Task: estimate the band alignment (HSE06, as a correction to r²SCAN+rVV10) result for the (100) surface of CdMnI4 (space group C2/m).
Answer: lower of the HSE06 electron and hole injection barriers from CdTe 0.27 eV, HSE06 hole injection barrier from CdTe at the lowest-energy surface 0.83 eV and E<sub>CBM</sub> − E<sub>CBM</sub>(CdTe) for the most stable facet in HSE06 0.27 eV

Task: estimate the the study of a defect (r²SCAN, against HSE06's band edges) result for interstitial H in CsLiCl2 (space group P4/nmm).
Answer: E<sub>f</sub>(defect) at E<sub>F</sub> = (E<sub>V</sub> + E<sub>C</sub>)/2 for the most favorable chemical potentials 2.29 eV